DFT results

crystal; space group; theory; result
AuCo3La3; P21/m, No. 11; DFT-r2SCAN; net magnetic moment μ 0.0 μB per atom
rhombohedral Bi2Se3; R-3m; HSE06 + SOC; S (undoped, 900 K) -40 μV/K